DFT results

- Cs2PbSnBr6 [Fm-3m]: DFT-PBEsol hole effective mass m_h* harmonically averaged over directions 0.075 m0
- Ga2PAs [Cm]: DFT-PBEsol hole effective mass m_h* harmonically averaged over directions 0.171 m0
- Ca2HfZrO6 [Fm-3m], at 3 GPa: DFT (LDA) (remark: doubtful) hole effective mass m_h* harmonically averaged over directions 1.205 m0
- Ba4Y2ScGaSe10 [Cm]: DFT-PBEsol hole effective mass m_h* harmonically averaged over directions 0.436 m0
- CdPbSeTe [P3m1]: DFT-PBE hole effective mass m_h* harmonically averaged over directions 0.525 m0, C11 39.08 GPa, C12 26.44 GPa, C13 29.66 GPa, C33 36.19 GPa
- HfGe2SiO8 [Cmmm], +3.6% uniaxial strain along [010]: DFT-PBEsol (remark: doubtful) hole effective mass m_h* harmonically averaged over directions 1.849 m0, energy relative to the unstrained structure 16.35 meV atom⁻¹
- MgZnCo4O8 [F-43m]: PBEsol+U hole effective mass m_h* harmonically averaged over directions 3.200 m0
- ScAlN2 [P3m1], at 5 GPa: DFT-PBE (remark: doubtful) hole effective mass m_h* harmonically averaged over directions 8.877 m0
- W2SeTe3 [P-6m2]: rev-vdW-DF2 (remark: doubtful) hole effective mass m_h* harmonically averaged over directions 0.708 m0
- AlSe, free-standing 2D crystal, +1.5% uniaxial strain along a shortest lattice vector: DFT-r2SCAN hole effective mass m_h* harmonically averaged over directions 0.735 m0, energy relative to the unstrained structure 1.465 meV atom⁻¹, σ_2D (uniaxial, tensile positive) 0.674 N/m
- KZnCO3F [P-6m2]: DFT (LDA) (remark: doubtful) hole effective mass m_h* harmonically averaged over directions 2.345 m0
- CsRbPtI6 [F-43m]: revTPSS (remark: doubtful) hole effective mass m_h* harmonically averaged over directions 0.885 m0
- Zn2SiO4 [I4/mmm]: DFT-PBEsol (remark: doubtful) hole effective mass m_h* harmonically averaged over directions 1.843 m0
- beta-Si3N4: optB88-vdW hole effective mass m_h* harmonically averaged over directions 1.013 m0
- SnSi5Ge6 [P-4m2]: GFN1-xTB (tight binding) (remark: doubtful: the gap is so narrow that the bands may be inverted) hole effective mass m_h* harmonically averaged over directions 0.160 m0
- Ta2O5 [Pmmn], -1.5% uniaxial strain along [001]: revPBE hole effective mass m_h* harmonically averaged over directions 2.027 m0
- Ga4TeSe2S [Cm], -2.4% biaxial strain in the (001) plane: rev-vdW-DF2 hole effective mass m_h* harmonically averaged over directions 0.288 m0, energy relative to the unstrained structure 7.602 meV atom⁻¹, half-trace of the in-plane stress tensor (compression negative) -2.056 GPa
- B6AlSb7 [R3]: DFT-PBE hole effective mass m_h* harmonically averaged over directions 0.196 m0
- Mg3H4O5 [P-3m1], +1% uniaxial strain along [1-100]: r²SCAN+D3(BJ) hole effective mass m_h* harmonically averaged over directions 1.390 m0, energy relative to the unstrained structure 0.363 meV atom⁻¹, uniaxial stress (tension positive) 1.862 GPa
- Li2AsTaO6 [R3]: DFT-PBEsol hole effective mass m_h* harmonically averaged over directions 3.673 m0
- Ga2AlSbAs2 [I-4m2]: TPSS hole effective mass m_h* harmonically averaged over directions 0.084 m0
- thortveitite-type In2Ge2O7 [C2/m], at 5 GPa: DFT-PBEsol (remark: doubtful) hole effective mass m_h* harmonically averaged over directions 1.615 m0
- HfZrS4 [P2/m], -2% biaxial strain in the (100) plane: DFT-PBEsol hole effective mass m_h* harmonically averaged over directions 0.596 m0
- HfMoO5 [Pm], +0.75% biaxial strain in the (001) plane: DFT-PBEsol hole effective mass m_h* harmonically averaged over directions 1.993 m0, energy relative to the unstrained structure 1.027 meV atom⁻¹, half-trace of the in-plane stress tensor (compression negative) 1.954 GPa
- Li5SbO [F-43m], on the lattice of Li5BiO: DFT-PBE hole effective mass m_h* harmonically averaged over directions 0.222 m0
- MoS2, sheet, +4.5% biaxial strain in its plane: DFT (LDA) hole effective mass m_h* harmonically averaged over directions 1.717 m0, energy relative to the unstrained structure 57.02 meV atom⁻¹, mean in-plane stress (σ_xx + σ_yy)/2 (negative in compression) 6.847 N/m
- Ga7PAs6 [R3m]: PBE+D3(BJ) hole effective mass m_h* harmonically averaged over directions 0.071 m0
- GeSiC2 [P-4m2], -2.25% biaxial strain in the (001) plane: GLLB-SC hole effective mass m_h* harmonically averaged over directions 0.440 m0
- Mo3WS8 [P-6m2]: r²SCAN+rVV10 hole effective mass m_h* harmonically averaged over directions 0.668 m0
- Pb2SnTiO6 [P21/c], +1.5% biaxial strain in the (001) plane: DFT (LDA) (remark: doubtful) hole effective mass m_h* harmonically averaged over directions 0.913 m0
- In2Al2GaN5 [C2]: DFT-PBEsol hole effective mass m_h* harmonically averaged over directions 0.468 m0
- CdSnO3 [Cm]: SCAN (remark: doubtful) hole effective mass m_h* harmonically averaged over directions 1.767 m0